1. CaBi2O6 (space group P-31m): PBEsol+D3(BJ) (remark: doubtful) orientationally averaged effective hole mass (harmonic average) 3.256 mₑ
2. MgCdHg2S4 (space group I-42m): TASK orientationally averaged effective hole mass (harmonic average) 0.448 mₑ
3. InGa2TeSSe (space group Cm): LDA orientationally averaged effective hole mass (harmonic average) 0.742 mₑ
4. CdZn2STeSe (space group C2): HLE17 orientationally averaged effective hole mass (harmonic average) 0.407 mₑ
5. Rb2TeS2 (space group Cmc21): LDA orientationally averaged effective hole mass (harmonic average) 0.506 mₑ
6. CsAlTe2 (space group C2/c): PBEsol orientationally averaged effective hole mass (harmonic average) 0.774 mₑ, G_Hill 5.93 GPa, E_VRH 15.21 GPa, highest phonon frequency at q = 0 for the cell used in the calculation 353.3 cm^-1, νH 0.283, aggregate compressional wave velocity VP 2.120 km/s
7. Li2Nb2Se3O (space group P3m1): r2SCAN orientationally averaged effective hole mass (harmonic average) 0.877 mₑ
8. RbScO2 (space group R-3m): LAK (remark: doubtful) orientationally averaged effective hole mass (harmonic average) 1.404 mₑ
9. Ag2InBS4 (space group I-4): PBEsol orientationally averaged effective hole mass (harmonic average) 0.708 mₑ, G_Hill 19.87 GPa, E_VRH 54.99 GPa, elastic constant C11 100.8 GPa, elastic constant C12 68.76 GPa
10. MgGa2GeN4 (space group I-42m): PBEsol orientationally averaged effective hole mass (harmonic average) 0.491 mₑ, G_Hill 93.95 GPa, E_VRH 238.8 GPa, elastic constant C11 253.5 GPa, elastic constant C12 129.2 GPa
11. SnSi5N8 (space group Pm): r2SCAN orientationally averaged effective hole mass (harmonic average) 1.219 mₑ, highest phonon frequency at q = 0 for the cell used in the calculation 1109 cm^-1, enthalpy of mixing ΔH_mix from the P63/m end members Si3N4 and Sn3N4 98.23 meV/atom
12. BaSr2O3 (space group Cmcm): r²SCAN+D3(BJ) (remark: doubtful) orientationally averaged effective hole mass (harmonic average) 0.877 mₑ